Computed values

Task: estimate the PBE result for a (010) slab of ordered Ge₀.₂₅Si₀.₇₅O₂ [Immm] (9.1 Å slab).
Answer: ionization energy 7.7 eV

Q: What does LDA give for a sheet of 1T-HfS2 [P-3m1] (4 layers)?
A: The ionization energy is 6.5 eV.

Q: What does SCAN give for a (010) surface slab of Cd₂SnO₄ (thickness ≈ 10 Å)?
A: The ionization energy is 6.2 eV.

Q: What does PBEsol+U give for a (010) slab of Cs₂AuCuO₂ [C2/m] (11.6 Å slab)?
A: The ionization energy is 2.3 eV.

Q: What does PBE+D4 give for a (112̄0) slab of BaSrNF [R3m] (7.7 Å slab)?
A: The ionization energy is 2.1 eV.

Q: What does HSEsol give for the (10-10) surface of 4H-SiC [P63mc] (8.0 Å film, hydrogen-capped)?
A: The ionization energy is 5.6 eV.

Q: What does PBE give for a sheet of In8Se5S3?
A: The ionization energy is 6.0 eV.

Task: estimate the HSE06@PBE result for Zr on the Sn site (next to 5 S and 1 Se) in a sheet of ordered SnS₁.₅Se₀.₅ (site fraction 1/12).
Answer: ionization energy 6.6 eV

Q: What does PBEsol give for a (100) slab of ordered Sc₀.₆In₀.₄N [C2/m] (18.6 Å slab)?
A: The ionization energy is 3.8 eV.

Task: estimate the HSE06@PBE result for a (010) slab of GaNbO₄ [Cmmm] (10.0 Å slab).
Answer: ionization energy 8.4 eV

Q: What does optB88-vdW give for a sheet of W2S3Se [C2/m] (1 layer) (remark: doubtful)?
A: The ionization energy is 5.7 eV.

Q: What does PBE+D3(BJ) give for a (110) slab of ordered Ga₀.₅Al₀.₅N [P4/mmm] (8.3 Å slab)?
A: The ionization energy is 4.3 eV.

Q: What does HSE06@PBE give for a two-dimensional (2D) nanosheet of PbSe [Cmcm] (2-layer)?
A: The ionization energy is 4.8 eV.

Q: What does r2SCAN+D3(BJ) give for the (110) surface of rock-salt NaCl [Fm-3m] (5.9 Å film)?
A: The ionization energy is 6.4 eV.
As measured, NaCl (Fm-3m) has an ionisation energy of 8.54 eV (photoelectric threshold).

Q: What does RPBE give for the (11-20) surface of CdZnS2 [P3m1] (7.9 Å film)?
A: The ionization energy is 6.1 eV.

Q: What does PBEsol give for the (010) surface of In3P2As [Imm2] (6.3 Å film)?
A: The ionization energy is 5.0 eV.